First-principles data

DFT-r2SCAN predicts that HgK2SiS2Se2 in C2 has a reciprocal of the direction-averaged inverse hole effective mass of 1.109 mₑ.
DFT-PBEsol predicts that ordered Sc2Te0.5Se2.5 in C2 has a reciprocal of the direction-averaged inverse hole effective mass of 0.321 mₑ, an isotropic shear modulus μ (Hill approximation) of 28.16 GPa, an E_Hill of 74.10 GPa, a highest Gamma-point phonon wavenumber of the calculated cell of 290.6 1/cm, an energy of mixing ΔE_mix (reference states: Sc2Se3 and Sc2Te3, both in space group R-3c) of 13.83 meV/atom and a νH of 0.316.
DFT-PBEsol predicts that NbCuAg2Te4 in P-42m has a reciprocal of the direction-averaged inverse hole effective mass of 0.491 mₑ, an isotropic shear modulus μ (Hill approximation) of 14.85 GPa, an E_Hill of 37.61 GPa, an elastic stiffness coefficient c11 of 52.43 GPa and an elastic stiffness coefficient c12 of 12.31 GPa.
SCAN predicts that MgBaSe2 in P63/mmc has a reciprocal of the direction-averaged inverse hole effective mass of 0.390 mₑ.
DFT-r2SCAN gives Y2CuAgSe4 in Cm a reciprocal of the direction-averaged inverse hole effective mass of 0.521 mₑ, a highest Gamma-point phonon wavenumber of the calculated cell of 216.6 1/cm and an energy of mixing ΔE_mix (reference states: YCuSe2 and YAgSe2, both in space group C2/m) of 23.20 meV/atom.
DFT-PBEsol gives Ba4N2FBr in R-3m a reciprocal of the direction-averaged inverse hole effective mass of 2.357 mₑ, an isotropic shear modulus μ (Hill approximation) of 21.52 GPa, an E_Hill of 56.14 GPa, an elastic stiffness coefficient c11 of 78.58 GPa and an elastic stiffness coefficient c12 of 32.79 GPa.
DFT-PBEsol gives Y2In2AlN5 in R-3m a reciprocal of the direction-averaged inverse hole effective mass of 0.620 mₑ, an isotropic shear modulus μ (Hill approximation) of 89.89 GPa, an E_Hill of 231.8 GPa, an elastic stiffness coefficient c11 of 321.6 GPa and an elastic stiffness coefficient c12 of 133.6 GPa.
r²SCAN+D3(BJ)-ATM predicts that Sr6Te5Se in C2/m has a reciprocal of the direction-averaged inverse hole effective mass of 0.395 mₑ.
DFT (LDA) gives NiK2Cl4 in P4/mmm (remark: doubtful) a reciprocal of the direction-averaged inverse hole effective mass of 4.420 mₑ.
DFT-PBEsol predicts that FrAgCu2TeSe in C2/m (2 + 2 superlattice) has a reciprocal of the direction-averaged inverse hole effective mass of 0.519 mₑ, an isotropic shear modulus μ (Hill approximation) of 7.91 GPa, an E_Hill of 20.46 GPa, a νH of 0.294, a polycrystalline P-wave velocity of 2.204 km s⁻¹ and a transverse acoustic velocity vT in polycrystalline form of 1.191 km s⁻¹.
r²SCAN+D4 predicts that CdMg2I6 in C2/m (remark: doubtful) has a reciprocal of the direction-averaged inverse hole effective mass of 0.773 mₑ.
DFT-r2SCAN gives Sc2Si2Se7 in C2/m a reciprocal of the direction-averaged inverse hole effective mass of 0.540 mₑ.
DFT-r2SCAN gives ZnMg2STe2 in Imm2 (remark: doubtful) a reciprocal of the direction-averaged inverse hole effective mass of 0.441 mₑ.
DFT-r2SCAN gives Sr2MgSe3 in P-3m1 a reciprocal of the direction-averaged inverse hole effective mass of 0.448 mₑ.
DFT-PBEsol gives AgCs2Br in R3m a reciprocal of the direction-averaged inverse hole effective mass of 2.214 mₑ, an isotropic shear modulus μ (Hill approximation) of 3.61 GPa, an E_Hill of 9.56 GPa, an elastic stiffness coefficient c11 of 11.65 GPa and an elastic stiffness coefficient c12 of 7.12 GPa.
mBEEF gives Ca4As2ClI in R-3m a reciprocal of the direction-averaged inverse hole effective mass of 0.743 mₑ.
DFT (LDA) predicts that GaIrTiSr in F-43m has a reciprocal of the direction-averaged inverse hole effective mass of 0.371 mₑ.
DFT (LDA) predicts that Ba3ZnO4 in R-3c has a reciprocal of the direction-averaged inverse hole effective mass of 0.952 mₑ.
DFT-r2SCAN predicts that KBC in P-6m2 (remark: doubtful) has a reciprocal of the direction-averaged inverse hole effective mass of 0.438 mₑ.
DFT-r2SCAN gives Ti4Pt4Pb3Si in Pmm2 a reciprocal of the direction-averaged inverse hole effective mass of 0.661 mₑ.
r²SCAN+rVV10 predicts that InTlNa2Cl4 in P2/m (remark: doubtful) has a reciprocal of the direction-averaged inverse hole effective mass of 1.150 mₑ.
DFT-r2SCAN predicts that GaAlIn2Ba4O10 in Imm2 (remark: doubtful) has a reciprocal of the direction-averaged inverse hole effective mass of 0.715 mₑ and an energy of mixing ΔE_mix (reference states: Ba2InGaO5 and Ba2InAlO5, both in space group Ima2) of -0.414 meV/atom.
r²SCAN+D3(BJ)-ATM predicts that RbClF6 in R-3m has a reciprocal of the direction-averaged inverse hole effective mass of 4.560 mₑ.
vdW-DF2 gives InB2N2P in I-4m2 a reciprocal of the direction-averaged inverse hole effective mass of 0.272 mₑ.
PBEsol+U predicts that zinc silicon nitride in I-42d has a reciprocal of the direction-averaged inverse hole effective mass of 1.251 mₑ, an isotropic shear modulus μ (Hill approximation) of 124.3 GPa, an E_Hill of 311.9 GPa, an elastic stiffness coefficient c11 of 316.5 GPa and an elastic stiffness coefficient c12 of 147.0 GPa.
DFT (LDA) predicts that MgCdO2 in R3m (remark: doubtful) has a reciprocal of the direction-averaged inverse hole effective mass of 0.580 mₑ.
DFT-PBEsol gives CsSbTe2 in R3m (remark: doubtful) a reciprocal of the direction-averaged inverse hole effective mass of 1.358 mₑ.
DFT-r2SCAN gives BiCsS2 in R3m a reciprocal of the direction-averaged inverse hole effective mass of 1.628 mₑ, an isotropic shear modulus μ (Hill approximation) of 21.07 GPa, an E_Hill of 53.75 GPa, an elastic stiffness coefficient c11 of 66.51 GPa and an elastic stiffness coefficient c12 of 25.55 GPa.
DFT-PBEsol predicts that LiNaK2S2 in P-4m2 (remark: doubtful) has a reciprocal of the direction-averaged inverse hole effective mass of 1.313 mₑ.
DFT (LDA) predicts that ZnAlAsSe in R3m has a reciprocal of the direction-averaged inverse hole effective mass of 0.221 mₑ.
r²SCAN+rVV10 gives TlMgO6I in P312 (remark: doubtful) a reciprocal of the direction-averaged inverse hole effective mass of 3.483 mₑ.
DFT (LDA) predicts that BeCdZnS3 in Cm has a reciprocal of the direction-averaged inverse hole effective mass of 0.430 mₑ.